Computed values

Rb2Y2S3O (Pm) | MACE-MPA-0 (machine-learned potential) | mean atomic volume: 26 Å³/atom
Cu2CdSnO4 (P-3m1), +1% biaxial strain in the (10-10) plane, other dimensions held | DFT-PBEsol (remark: doubtful) | total magnetic moment per atom: 0.1 μB/atom
CdInGaSe4 (I-4), biaxially strained by -1.5% in the (110) plane | DFT-PBEsol | hole eff. mass (directional harmonic avg.): 0.224 m_0 | E_strain: 2.933 meV atom⁻¹ | mean in-plane stress (negative in compression): -1.189 GPa
BaCaTi2O6 (P4/mmm), +2% uniaxial strain parallel to [001] | PW91 | average electron effective mass: 0.55 m_0
hexagonal GeSb4Te7 (P-3m1) | rev-vdW-DF2 | mean atomic volume: 32 Å³/atom
BaCaSn2O6 (P4/mmm) | MACE-MPA-0+D3(BJ) (machine-learned potential) | mean atomic volume: 14 Å³/atom
Na7LiB4O10 (P1), (001) plane strained biaxially by +2%, remaining dimensions unchanged | SevenNet-l3i5 (machine-learned potential) | E_strain: 2.838 meV atom⁻¹ | mean in-plane stress (negative in compression): 1.842 GPa
2H-GaP, biaxially strained by +1% in the (10-10) plane | DFT (LDA) | lowest zone-center optical phonon frequency (negative if imaginary): 75.24 cm-1
GaInPSb (C2/m) | DFT-PBEsol | calculated density: 6.564 g/cm³ | mean nearest-neighbor separation: 2.769 Å | a: 5.849 Å | unit-cell parameter b: 5.539 Å | lattice constant c: 5.863 Å | lattice angle β of the conventional cell: 116.1 degrees
HfVO4 (P-4m2) | DFT-PBEsol | calculated density: 8.139 g/cm³ | mean nearest-neighbor separation: 1.976 Å | a: 3.443 Å | lattice constant c: 5.049 Å | mean V-site bond distance (CN = 4): 1.944 Å
CsN2 (I4/mmm) | DFT-PBEsol | calculated density: 3.589 g/cm³ | mean nearest-neighbor separation: 1.784 Å | a: 4.549 Å | lattice constant c: 7.196 Å | d_avg (N site to first-shell neighbours): 1.168 Å
RuCuAl12 (Amm2) | DFT-PBEsol (remark: without LO-TO splitting) | highest optical phonon frequency at Γ: 424 cm-1
Na2LaNdO4 (I-4m2), +3% uniaxial strain parallel to [110] | MACE-MPA-0 (machine-learned potential) | E_strain: 6.176 meV atom⁻¹ | σ (uniaxial, tension positive): 4.087 GPa
LaYSb2 (P4/mmm) | DFT (r2SCAN) | mean atomic volume: 33 Å³/atom
MgTiO3 (C2/m), biaxially strained by +1.5% in the (001) plane | hybrid DFT (HSE06) | calculated smallest valence-to-conduction band gap at the same k-point: 4.615 eV [experiment: unstrained MgTiO3 (geikielite, R-3): band gap = 3.7 eV]
Ba2TiSnO6 (Fm-3m) | DFT-PBE (remark: without LO-TO splitting) | highest optical phonon frequency at Γ: 708 cm-1
Hf2ZrSnSe8 (P2/m) | vdW-DF-C09 | density of electronic states g(E) within roughly 0.4 eV on either side of the Fermi level: 0.155 states/eV per atom
BaSr2Ru3O9 (Cmmm) | SevenNet-l3i5 (machine-learned potential) | shear modulus (VRH average): 61.64 GPa | VRH-averaged elastic modulus E: 164.4 GPa | Poisson's ratio (Voigt–Reuss–Hill average): 0.333 | polycrystalline longitudinal sound velocity: 6.153 km s⁻¹ | speed of sound (shear waves, polycrystal): 3.076 km s⁻¹ | ΘD (elastic): 437.9 K
MnNbO4 (P2/c) | CHGNet 0.3.0 (machine-learned potential) (remark: not the ground state) | lowest zone-center optical phonon frequency (negative if imaginary): -173.2 cm-1
Hf2ZrO6 (I4/mmm), at 12 GPa | DFT (r2SCAN) | mean atomic volume: 10 Å³/atom
ScInAl2N4 (I-4), -2.4% uniaxial strain along [001] | DFT (r2SCAN) | calculated VBM–CBM gap: 3.0 eV
SnSi3C2Ge2 (Cm), -0.5% biaxial strain in the (001) plane | DFT (r2SCAN) | a: 11.58 Å | unit-cell parameter b: 3.603 Å | lattice constant c: 6.349 Å | calculated density: 4.725 g/cm³ | mean nearest-neighbor separation: 2.055 Å | minimum first-shell coordination distance d_min of Si: 1.889 Å
BiSb7 (R3m) | r2SCAN+D3(BJ) | B0: 39 GPa
InGaS3 (C2/m) | r2SCAN+D4 | hole eff. mass (directional harmonic avg.): 0.317 m_0